compound	space group	system	method	remark	result
SrPdIn<sub>4</sub>	P2<sub>1</sub>/m, monoclinic	-	r2SCAN	-	cell parameter a 4.580 Å; length of lattice vector b 7.551 Å; c 8.874 Å
Nb<sub>2</sub>WS<sub>6</sub>	C2/m, monoclinic	ultrathin sheet, 1 monolayer	r2SCAN-L	-	vacuum work function 5.55 eV
2H-TaSe<sub>2</sub>	P6<sub>3</sub>/mmc, hexagonal	tin at the selenium position, 1 out of 16	LDA	doubtful: the cells may differ in a second way, such as a distortion that only some of them made, so their differences needn't come from the stated change	electronic density of states near the Fermi level (within about 0.4 eV) 0.606 states/eV per atom
C54 TiSi<sub>2</sub>	Fddd, orthorhombic	lithium at the titanium position, 25% Li doping	PBEsol	-	electronic density of states near the Fermi level (within about 0.4 eV) 0.389 states/eV per atom